compound, space group, case, functional, remark, mean transverse normal strain [%]
Sr4Zr3O10, I4/mmm, uniaxial strain ε = -1% along [110], DFT (r2SCAN), -, 0.286
BaCu3O4, Cmmm, uniaxial strain ε = -1.5% along [100], DFT (r2SCAN), "doubtful: the cells may be in different spin or electronic states, so their differences needn't come from the stated change", 0.653
Al2SSe2, I41md, uniaxial strain ε = -1.2% along [110], hybrid DFT (HSE06), -, 0.515
Pb5SnS3Te3, P3m1, uniaxial strain ε = -1.2% along [0001], hybrid DFT (HSE06), -, 0.400
PtTl2F6, P-3m1, uniaxial strain ε = -3% along [1-100], DFT (r2SCAN), -, 1.221
ScInAlN3, P3m1, uniaxial strain ε = -1.2% along [0001], DFT (r2SCAN), -, 0.409
ScNb3C2P2, P3m1, uniaxial strain ε = +0.5% along [1-100], DFT (r2SCAN), -, -0.123
AlB2-type PuB2, P6/mmm, +2% uniaxial strain along [0001], DFT-PBEsol, not the ground state, -0.510
Ti4AgAl5, P4/mmm, uniaxial strain ε = +1.6% along [001], DFT (r2SCAN), -, -0.507
silver aluminum sulfide (AgAlS2), P3m1, uniaxial strain ε = +0.5% along [11-20], hybrid DFT (HSE06), -, -0.125
VPd5Te, P4/mmm, -0.75% uniaxial strain along [001], DFT-PBEsol, -, 0.303
V2IrNi2Si4, P3m1, -1% uniaxial strain along [0001], DFT-PBEsol, -, 0.356
Ti5Pd, P4/mmm, uniaxial strain ε = -0.8% along [001], DFT (r2SCAN), -, 0.332
InAl6P7, R3m, uniaxial strain ε = +2% along [11-20], hybrid DFT (HSE06), -, -0.507
NaSrSb, P63/mmc, uniaxial strain ε = +1% along [1-100], hybrid DFT (HSE06), -, -0.419
Al2B6N5P3, P3m1, uniaxial strain ε = -1% along [1-100], DFT (r2SCAN), -, 0.202